| Compound | Symmetry | Functional | Result |
|---|---|---|---|
| MgTl2BrCl3 | Immm, No. 71 | r²SCAN+rVV10 shifted to the HSE06 gap | index of refraction along a at a wavelength of 589 nm 2.00; b-axis refractive index at 589 nm 1.97; RI at 589 nm (along c) 2.03 |
| Sr2Sb2O2Te3 | C2/m | r²SCAN+rVV10 | electron effective mass at 11° from the normal to the bc plane 0.16 m_e; effective electron mass in the b direction 0.36 m_e; effective electron mass at 11° to the c direction 20 m_e |
| Bi2La6AsTe3 | C2/m, No. 12 | r²SCAN+rVV10 | orbital-resolved DOS at EF for Te 5s (eV⁻¹ per Te atom) 0.003; orbital-resolved DOS at EF for Te 5p (eV⁻¹ per Te atom) 0.061 |
| ZnAu2 | Immm, No. 71 | DFT-HSE06 | calculated energy band gap 0.00 eV |
| In2Ag4CaBa | R-3m, No. 166 | DFT-r2SCAN | V/N 26.0 A^3/atom |
| Rh5Ir4Cu | P4/mmm | DFT-r2SCAN | ρλ along the worst axis 9.48 ×10⁻¹⁶ Ω m² |
| BaCa2Au4 | Immm | DFT-r2SCAN | bare plasma frequency ωpl 3.68 eV; RMS Fermi velocity 6.05 ×10⁵ m/s; ρ·λ 24.2 ×10⁻¹⁶ Ω m²; minimum plasma frequency 3.20 eV; largest principal value of ωp 4.00 eV; resistivity × MFP along the best axis 20.8 ×10⁻¹⁶ Ω m² |
| MgNaSbSe3 | P21/m, No. 11 | r²SCAN+rVV10 | V/N 23.6 A^3/atom |
| RbGeP | Cm, No. 8 | r²SCAN+rVV10 | shortest P–P bond length 2.21 Å; nearest-neighbour bond length d(Ge–P) 2.39 Å; nearest-neighbour bond length d(Rb–Ge) 3.45 Å; nearest-neighbour bond length d(Rb–P) 3.45 Å |
| InNb12Sb3 | Pmmm, No. 47 | DFT-r2SCAN | average Nb Bader charge 0.35 e; average In Bader charge -0.79 e; average Sb Bader charge -1.15 e |
| Sn4Cu4Ho3 | Immm, No. 71 | DFT-r2SCAN | DOS at EF with SOC 0.19 per eV per atom |
| GaCoAsO | P4/nmm, No. 129 | DFT-r2SCAN | EFG Vzz (O) 2.23 ×10²¹ V/m²; ηQ(O) 0.00; magnitude of the O quadrupole coupling constant 1.38 MHz; highest NQR transition frequency for O 0.413 MHz |
| BaPbSn2Se4 | P2/m | r²SCAN shifted to the HSE06 gap+SOC | zero-frequency electronic refractive index 4.43; ε_inf 19.7; RI at 589 nm 4.47; birefringence Δn at long wavelengths 0.095; Δn at 589 nm 0.130; direct optical absorption onset E_onset at 1 μm⁻¹ 0.33 eV |
| Zr2As | P-62m, No. 189 | DFT-r2SCAN | average Bader volume per Zr atom 17.5 Å³; average Bader volume per As atom 24.6 Å³ |
| Ta5GeSi2 | I4/mcm, No. 140 | DFT-r2SCAN | EFG Vzz (Ge) 4.63 ×10²¹ V/m²; ηQ(Ge) 0.00; magnitude of the Ge quadrupole coupling constant 22.0 MHz; highest NQR transition frequency for Ge 3.66 MHz; EFG Vzz (Si) 2.28 ×10²¹ V/m²; ηQ(Si) 0.49 |
| IrSb2 | P21/c, No. 14 | DFT-r2SCAN | C11 230 GPa; C12 70.1 GPa; C13 71.5 GPa; C22 297 GPa; C23 62.3 GPa; C33 240 GPa |
| YLa3Cs4O8 | R-3m, No. 166 | DFT-r2SCAN | energy offset between the first and second valence bands 0.00 eV |
| Hf3ZrAl8 | P3m1 | DFT-r2SCAN | DOS(EF) 0.27 per eV per atom |
| Mn2Te3 | P63/mcm, No. 193 | DFT-r2SCAN | volume-specific absorption cross-section σ_abs/V of a small sphere in H₂O (400–700 nm) 25 μm²/μm³; volume-specific absorption cross-section σ_abs/V of a small sphere in H₂O (700–1350 nm) 8.0 μm²/μm³ |
| NiAgTe | P4/nmm, No. 129 | DFT-r2SCAN | DOS(EF) 0.52 per eV per atom |
| Sr2VO4Cl | Pbcm | DFT-HSE06 | calculated smallest direct band-gap energy Eg,dir 5.30 eV; calculated energy gap including spin-orbit interaction 5.29 eV |
| Al2GaZnYb | I4mm, No. 107 | DFT-r2SCAN | L* 79; a* (CIELAB colour) -2; color parameter b* -4; C* (CIELAB color) 5 |
| C10H8Br2CdCl2N2 | P21/c, No. 14 | r²SCAN+SOC | SOC-induced valence-band spin splitting 0.00 meV; α (VB spin splitting) 0.00 eV Å; SOC-induced conduction-band spin splitting 0.00 meV; conduction-band spin-splitting coefficient α 0.00 eV Å |
| Al4AuRhY2 | Amm2, No. 38 | DFT-r2SCAN | EFG Vzz (Rh) 3.06 ×10²¹ V/m²; ηQ(Rh) 0.04 |
| ZnAgCa | Ima2, No. 46 | DFT-r2SCAN | average Bader volume per Ca atom 14.9 Å³; average Bader volume per Ag atom 27.5 Å³; average Bader volume per Zn atom 22.9 Å³ |
| AlBiBa2S5 | Pnma, No. 62 | r²SCAN+rVV10 | nearest-neighbour bond length d(Al–S) 2.19 Å; nearest-neighbour bond length d(Bi–S) 2.54 Å; nearest-neighbour bond length d(Ba–S) 3.24 Å |
| Pb2LuAl3O8 | Pn-3m | DFT-r2SCAN | Pb 6s electron count per atom (filled states) 1.8; VBM-referenced center of mass of the occupied Pb 6s partial DOS -5.44 eV; Pb 6p electron count per atom (filled states) 0.9; VBM-referenced center of mass of the occupied Pb 6p partial DOS -2.35 eV; Lu 5d electron count per atom (filled states) 1.1; VBM-referenced center of mass of the occupied Lu 5d partial DOS -2.51 eV |
| simonite (HgTlAs3S6) | - | DFT-r2SCAN | EFG Vzz (Tl) 9.32 ×10²¹ V/m²; ηQ(Tl) 0.78 |
| Ag2Ba2TeSe2 | C2/m, No. 12 | r²SCAN+rVV10 | E_form -1.30 eV/atom |
| Ir8Ni | I4/mmm, No. 139 | DFT-r2SCAN | C11 649 GPa; C12 181 GPa; C13 245 GPa; C33 584 GPa; C44 236 GPa; C66 161 GPa |
| NiTlNaF6 | P-31c, No. 163 | r²SCAN+U | F 2p electron count per atom (filled states) 5.7; VBM-referenced center of mass of the occupied F 2p partial DOS -2.51 eV |
| Ga6Ru5Ni | Immm, No. 71 | DFT-r2SCAN | intensity reflection coefficient at 450 nm 42 %; intensity reflection coefficient at 550 nm 44 %; intensity reflection coefficient at 633 nm 42 %; intensity reflection coefficient at 650 nm 42 % |